Calculated properties

triclinic niobium molybdenum oxide Nb₂MoO₈ (P1) by r2SCAN (remark: signs depend on the cell's orientation) => d32 coefficient for second-harmonic generation 0.44 pm/V, d14 coefficient for second-harmonic generation 0.13 pm/V, d12 coefficient for second-harmonic generation -0.06 pm/V, d31 coefficient for second-harmonic generation -0.03 pm/V